With PBEsol, we obtain for NaGaCr₂O₈ (C2/m, No. 12) ((100)-plane biaxial strain: +2.4%) a volume of 14 Å³/atom.

Calculations on CrRh₃ (Pm3̄m, No. 221) (moments at tetrahedral angles) with LDA (remark: doubtful) yield a volume of 13 Å³/atom.

With r2SCAN, we obtain for Mo2Cr3C2 (C2/m) (+1.2% uniaxial strain along [100]) a volume of 10 Å³/atom.

With PBEsol, we obtain for AuAlTeSe (P4mm, No. 99) (at p = 4 GPa) a volume of 21 Å³/atom.